1. Ba3SrSn8 in Pmn21, #31: HSE03 E_mix (ref. BaSn2 and SrSn2, both Pnma) -5.489 meV/atom